Compound	Case	Functional	Remark	Result
amorphous Ga-Zn oxide (Ga:Zn = 1:5)	O atom (bonded to 4 Zn; 3.10 Å from the defect) at an O vacancy holding two H (charge 0; as two H on metals; the missing O was bonded to 2 Ga and 1 Zn; nearest metals Ga at 1.8 Å, Zn at 2.0 Å, Ga at 2.8 Å, Zn at 3.2 Å and Zn at 3.3 Å)	LAK on r2SCAN geometries	such values missed their lab check; a learned potential made the glass; includes a lasting rearrangement of the glass; the sign means little, as η is near 1	¹⁷O quadrupolar coupling constant C_Q -2.52 MHz
Sn impurity at a coherent Ir(111)–Ru(0001) interface	one impurity atom per 0.77 nm², near-coincidence match of 1:1 surface cells, in-plane rotation 0°, misfit accommodated by straining the ruthenium 0.5% and 0.5%	DFT (r2SCAN)	not checked against measurements; an idealized interface, with no sites tried inside the Ru; the conductor would break within itself first	FS segregation energy on the Ru side of the fracture (reference: substitutional solute in bulk Ir, negative = bound) -1.78 eV
clean ruthenium (0001) surface	ordered monolayer of the alkyne C12H5F17 (R-C≡CH → RCC* + ½ H2, R = 1H,1H,2H,2H-perfluorodecyl), 2.27 molecules per square nanometre, with 1 in the computational cell	rev-vdW-DF2	this kind of calculation missed its lab check; such tilts were far too large	cant angle of the chains from the surface normal 52 deg
(0001) surface of β-Si₃N₄ with 6.0 NH₂ nm⁻² and 6.0 NH nm⁻²	etch step (*N)2(*NH)SiF + HF(g) + NH3(g) → (*N)(*NH)SiF2 + *NH + NH3(g) (HF breaking the Si-N back bond (to *N), with NH3 as the proton's relay), 1.50 nm^2 surface supercell	transition-state theory on HSE06-D3(BJ)//r2SCAN+rVV10	r2SCAN+rVV10 missed its lab check on barriers; a higher saddle may lie on the way; the saddle covers only a later part of the step	base-10 logarithm of the forward rate constant in s⁻¹ at 25 °C, with the adsorbed state as the initial state -10.1; base-10 logarithm of the forward rate constant in s⁻¹ at 250 °C, with the adsorbed state as the initial state -0.3; base-10 logarithm of the forward rate constant in s⁻¹ at 600 °C, with the adsorbed state as the initial state 4.9